Computed values

Within vdW-DF-cx, S incorporated on the O sublattice (4-fold site) in BaSiP2O8 (space group C2/m) (substituted fraction x = 1/24) (remark: doubtful: it includes the strain energy of another functional's geometry) is found to have a ΔE_sub of 3.3 eV. Within DFT (r2SCAN), Ru7Co (space group P-6m2) (remark: without LO-TO splitting) is found to have a highest optical phonon frequency at Γ of 267 1/cm. Ga incorporated on the Al sublattice in L12 Pt3Al (substituted fraction x = 1/8) was studied in DFT-PBEsol, where its ΔE_sub equals 1.0 eV. Within hybrid DFT (HSE06), a neutral Pb antisite on the Se site (next to 3 Pb) in a sheet of PbSnSe2 (supercell size: 36 atoms) (remark: doubtful) is found to have a VBM depth below vacuum of 5.4 eV. Within r2SCAN+D3(BJ), a neutral Sn self-interstitial in HfSn3S6Se2 (space group P3m1) (supercell size: 36 atoms) is found to have a largest displacement magnitude among host-lattice atoms of 0.307 Å. MgSe2(1 0 0) (space group C2/m) (d_slab = 9.2 Å) was studied in MS0, where its VBM depth below vacuum equals 5.5 eV. Tl2MnCl2Br4(1 0 1) (space group I4/mmm) (d_slab = 5.7 Å) was studied in HISS, where its highest spin magnetic moment among all atomic sites equals 3.561 μ_B. Cs2ThI6(1 1 1) (space group Fm-3m) (d_slab = 20.6 Å) was studied in HSE03, where its VBM depth below vacuum equals 6.4 eV. Within GAM, a neutral Ti antisite on the Ni site (site 1 of 3) in TiNi7 (space group P-6m2) (Ni-rich limit, 24-atom supercell) (remark: doubtful: it includes the strain energy of another functional's geometry) is found to have a defect formation energy of -0.7 eV. Ga substituting for B in Al3B2As5 (space group I-4m2) (1 in 10) was studied in r2SCAN+SOC (remark: doubtful: it includes the strain energy of another functional's geometry), where its ΔE_sub equals -1.5 eV. A neutral As vacancy in MnRu2As (space group P4/mmm) (32-atom cell) was studied in DFT (r2SCAN), where its density of electronic states g(E) within roughly 0.4 eV on either side of the Fermi level equals 0.489 states/eV per atom, its spin polarisation near the Fermi level equals 58.94 %, its cell spin magnetic moment equals 27.23 μ_B and its highest spin magnetic moment among all atomic sites equals 3.656 μ_B. Within DFT (r2SCAN), Zr4ZnSb (space group P4/mcc) is found to have an a-axis length of 6.731 Å, a lattice constant c of 5.683 Å, a ρ of 7.121 g/cm3, a ⟨dNN⟩ of 2.852 Å and a min. internuclear distance of 2.842 Å. Na2LiPSe4(1 0 0) (space group I-4) (d_slab = 7.1 Å) was studied in r2SCAN+D3(BJ) (remark: doubtful: it includes the strain energy of another functional's geometry), where its E_surf equals 0.3 J/m^2. BaSF(1 0 0) (space group C2/m) (d_slab = 8.8 Å) was studied in HSE12s (remark: doubtful: it includes the strain energy of another functional's geometry), where its E_surf equals 0.6 J/m^2. Within r2SCAN+D3(BJ), Mo4ReS9Te (space group Cm) is found to have an a-axis length of 18.00 Å, a unit-cell parameter b of 3.230 Å, a lattice constant c of 9.729 Å, a ρ of 5.813 g/cm3, a ⟨dNN⟩ of 2.411 Å and a conventional unit-cell parameter β of 94.93 degrees. Within DFT (r2SCAN), FrGaP(1 0 0) (space group Immm) (d_slab = 3.9 Å) is found to have a VBM depth below vacuum of 3.7 eV. Within DFT-PBEsol, a neutral Ar interstitial in Ti3N (space group P6322) (N-rich limit, 24-atom supercell) is found to have a defect formation energy of 5.9 eV. Pd substituting for Cu in chalcopyrite CuAlSe2 (space group I-42d) (1 in 16) was studied in TM (remark: doubtful: it includes the strain energy of another functional's geometry), where its ΔE_sub equals 1.0 eV. Within hybrid DFT (HSE06), the (110) surface of Sr2OTe (space group Cmcm) (16.2 Å film) is found to have an electron affinity (EA) of 2.3 eV. A neutral missing Mo atom (site 1 of 2) in Ta3Nb2Mo2P7 (space group P3m1) (supercell size: 42 atoms) was studied in vdW-DF3-opt1, where its density of electronic states g(E) within roughly 0.4 eV on either side of the Fermi level equals 0.374 states/eV per atom. A sheet of SnPS3 (space group R-3) (2 layers) was studied in DFT (r2SCAN), where its calculated bandgap energy equals 1.8 eV. Within r2SCAN+SOC, P incorporated on the S sublattice in a sheet of CoTeS (substituted fraction x = 1/12) (remark: doubtful) is found to have an E_vac − EF of 4.6 eV. Within DFT (r2SCAN), a film, in (11-20) orientation, of BaSr2Cu (with a thickness of about 9 Å, orientation given in the ordered crystal's own axes) is found to have an E_vac − EF of 2.5 eV. Within sX-LDA, FrLuS2 (space group R-3m) is found to have a calculated smallest valence-to-conduction band gap at the same k-point of 2.835 eV. Within hybrid DFT (HSE06), AuAsO4(1 0 0) (space group I-4) (d_slab = 12.1 Å) is found to have an electron affinity (EA) of 5.7 eV. Within mBEEF, ZrMnPt2(1 0 0) (space group I4/mmm) (d_slab = 10.0 Å) (remark: doubtful: it includes the strain energy of another functional's geometry) is found to have an E_surf of 1.8 J/m^2. A neutral missing Y atom (14-fold site) in Y3Cu2Al (space group P4/mmm) (relative to the pure elements, supercell of 24 atoms) was studied in hybrid DFT (HSE06) (remark: doubtful: it includes the strain energy of another functional's geometry), where its defect formation energy equals 1.9 eV. Within r2SCAN+D3(BJ), a neutral Na antisite on the In site in NaCd2InS4 (space group I-42m) (relative to the pure elements, supercell of 32 atoms) is found to have a defect formation energy of 3.2 eV. Ta incorporated on the Ca sublattice in CaMgLa2 (space group P4/mmm) (substituted fraction x = 1/8) was studied in hybrid DFT (HSE06), where its ΔE_sub equals 2.9 eV. A neutral missing Zr atom in vacancy-ordered double perovskite Rb2ZrCl6 (space group Fm-3m) (relative to the pure elements, supercell of 36 atoms) was studied in MACE-MPA-0 (machine-learned potential), where its defect formation energy equals 13.5 eV. Within DFT (r2SCAN), a neutral As antisite on the Sb site in Cs4Au2AsSb (space group Amm2) (relative to the pure elements, supercell of 32 atoms) is found to have a defect formation energy of 0.1 eV. Within hybrid DFT (HSE06), As incorporated on the S sublattice (site 2 of 2) in a sheet of ZrS2I2 (substituted fraction x = 1/12) is found to have a ΔE_sub of 1.5 eV.